DFT results

Q: What does HSE06+D3 give for CaPt17S36 (space group No. 10)?
A: The magnetization M is 0.0 μB per atom.

Task: estimate the r²SCAN result for Be2TeSe (space group No. 122).
Answer: magnetization M 0.0 μB per atom

Task: estimate the r²SCAN+U result for LiMnPO4 (space group No. 62).
Answer: magnetization M 0.0 μB per atom

Q: What does rev-vdW-DF2 give for Cu2SeI (space group No. 160)?
A: The magnetization M is 0.0 μB per atom.

Q: What does r²SCAN give for LiHoSn2Te4 (space group Cmmm) (remark: 4f moments left out)?
A: The magnetization M is 0.0 μB per atom.

Q: What does HSE06+D3 give for Cs3LiAg2TeS2 (space group No. 63)?
A: The magnetization M is 0.0 μB per atom.

Q: What does r²SCAN give for corundum-type V2O3 (remark: the magnetic order is undecided)?
A: The magnetization M is 0.0 μB per atom.

Q: What does OFR2 give for VNi (space group P4/mmm)?
A: The magnetization M is 0.0 μB per atom.

Task: estimate the HSE result for La5Y3O12 (space group Pm).
Answer: magnetization M 0.0 μB per atom

Task: estimate the HSE result for Ag2HgSiO4 (space group No. 42).
Answer: magnetization M 0.0 μB per atom

Q: What does HSE give for NaLiMgSiTe4 (space group No. 11)?
A: The magnetization M is 0.0 μB per atom.

Q: What does r²SCAN give for LaB2C (space group Pmma)?
A: The magnetization M is 0.0 μB per atom.

Q: What does r²SCAN give for Pt4Ge2As3Se3 (space group No. 4)?
A: The magnetization M is 0.0 μB per atom.

Q: What does r²SCAN give for Ni4Ga3Ge4 (space group No. 148)?
A: The magnetization M is 0.0 μB per atom.

Q: What does HSE give for SrNb2O6 (space group Pbcn)?
A: The magnetization M is 0.0 μB per atom.

Q: What does r²SCAN give for GaTa3Se6 (space group No. 182)?
A: The magnetization M is 0.0 μB per atom.

Task: estimate the r²SCAN+rVV10 result for Ba3MgIr2 (space group No. 63).
Answer: magnetization M 0.0 μB per atom

Q: What does r²SCAN+rVV10 give for Ag2HgSiS4 (space group I-4)?
A: The magnetization M is 0.0 μB per atom.

Q: What does r²SCAN+rVV10 give for PbIn2S4 (space group No. 62)?
A: The magnetization M is 0.0 μB per atom.

Q: What does r²SCAN give for BaCaFeCu3As4 (space group No. 65)?
A: The magnetization M is 0.0 μB per atom.

Q: What does GGA-PBEsol give for Ti7C4Bi3 (space group No. 71) (remark: the magnetic order is undecided)?
A: The magnetization M is 0.0 μB per atom.

Task: estimate the r²SCAN result for YSb3S4Br4 (space group Pm).
Answer: magnetization M 0.0 μB per atom

Q: What does r²SCAN+rVV10 give for BiSbTe3 (space group No. 10)?
A: The magnetization M is 0.0 μB per atom.

Q: What does r²SCAN+rVV10 give for CsRbNa2ZrO4 (space group Ima2)?
A: The magnetization M is 0.0 μB per atom.

Q: What does r²SCAN give for ZrRh (space group No. 63)?
A: The magnetization M is 0.0 μB per atom.

Task: estimate the r²SCAN result for TiFeCoAl (space group No. 216).
Answer: magnetization M 0.0 μB per atom

Q: What does r²SCAN give for ThIrGe (space group No. 194)?
A: The magnetization M is 0.0 μB per atom.

Q: What does r²SCAN give for Zn4In2O7 (space group No. 194)?
A: The magnetization M is 0.0 μB per atom.

Task: estimate the r²SCAN result for CsCu2PS4 (space group No. 31).
Answer: magnetization M 0.0 μB per atom

Task: estimate the r²SCAN+rVV10 result for Li2MgSe2 (space group No. 137).
Answer: magnetization M 0.0 μB per atom

Task: estimate the r²SCAN result for MgSi2B12 (space group No. 36).
Answer: magnetization M 0.0 μB per atom

Task: estimate the r²SCAN result for Ca2PbZrO6 (space group No. 146).
Answer: magnetization M 0.0 μB per atom